r2SCAN ΔSCF predicts that an O atom (neighbours Ga at 1.85 Å (which has 4 O), In at 2.05 Å (5 O), Zn at 2.09 Å (5 O); 2.68 Å from the defect) at an O vacancy (charge +2; the missing O was bonded to 1 In, 1 Ga and 1 Zn; nearest metals Ga at 2.3 Å, In at 2.5 Å, Zn at 2.7 Å, Ga at 2.7 Å and Ga at 3.2 Å) in non-crystalline InGaZnO$_4$ (remark: not checked against measurements; a learned potential made the glass; without the cell's charged background, about 0.2 eV higher per unit of positive charge) has an E$_B$(O 1s) − ⟨E$_B$(O 1s, defect-free film)⟩ of 0.18 eV.

PBEsol ΔSCF on r2SCAN geometries gives Br on O's site in α-quartz SiO2 (space group P3221) (charge +1, atom: O with 2 Si at 1.58 to 1.65 Å, 3.2 Å from the defect) (remark: such values missed their lab check) an O 1s core-level shift relative to the perfect crystal of 1.31 eV.